{"formula": "HfPt2O6", "sg": "P-31m", "case": "(10-11) surface, 12.5 Å film", "xc": "PBEsol", "ionization potential [eV]": 6.00}
{"formula": "Nb2Cu3O8", "sg": "#2", "case": "(0 1 0) surface, 4.8 Å film", "xc": "PBEsol", "remark": "not the ground state", "ionization potential [eV]": 7.75}
{"formula": "ordered MoS0.5SeTe0.5", "sg": "#8", "case": "sheet, 1 layer", "xc": "rVV10", "remark": "doubtful", "ionization potential [eV]": 5.47}
{"formula": "AuCsTe", "sg": "#51", "case": "(0 0 1) surface, 14.5 Å film", "xc": "HSE03+SOC", "ionization potential [eV]": 3.66}
{"formula": "MgAs2O6", "sg": "#162", "case": "(11-20) surface, 9.6 Å film", "xc": "PBEsol", "ionization potential [eV]": 7.65}
{"formula": "SbSe", "sg": "#12", "case": "sheet, 3 layers", "xc": "HSE06+D3(BJ)", "ionization potential [eV]": 4.95}
{"formula": "Hg2Rb4O", "sg": "#12", "case": "(0 1 0) surface, 8.5 Å film", "xc": "r²SCAN+D3(BJ)-ATM", "remark": "doubtful: the cells may differ in a second way, such as a distortion that only some of them made, so their differences needn't come from the stated change", "ionization potential [eV]": 1.88}
{"formula": "ScKSe2", "sg": "#160", "case": "(11-20) surface, 9.8 Å film", "xc": "r2SCAN", "ionization potential [eV]": 4.52}
{"formula": "Sc4C2SSe", "sg": "P-6m2", "case": "(11-20) surface, 5.2 Å film", "xc": "HISS+SOC", "remark": "doubtful: this k-mesh is coarse for a metal", "ionization potential [eV]": 4.53}
{"formula": "SnPtTe", "sg": "#29", "case": "(1 0 0) surface, 6.5 Å film", "xc": "HSEsol", "ionization potential [eV]": 4.57}
{"formula": "In4AlGa3S6Se2", "case": "sheet", "xc": "TPSS", "ionization potential [eV]": 6.19}
{"formula": "ZrSHCl", "sg": "#160", "case": "sheet, 1 layer", "xc": "mBEEF", "remark": "doubtful", "ionization potential [eV]": 7.28}
{"formula": "BiAs3Se6", "sg": "#11", "case": "(0 1 0) surface, 3.8 Å film", "xc": "HISS+SOC", "ionization potential [eV]": 6.05}
{"formula": "hexagonal YH3O3", "case": "(0001) surface, 8.7 Å film", "xc": "HSE06", "ionization potential [eV]": 6.44}
{"formula": "CdZn3Te4", "sg": "Cm", "case": "(010) surface, 4.4 Å film", "xc": "r2SCAN", "ionization potential [eV]": 5.62}
{"formula": "AcCN2F", "sg": "P21/m", "case": "(010) surface, 8.2 Å film", "xc": "PBEsol", "ionization potential [eV]": 4.75}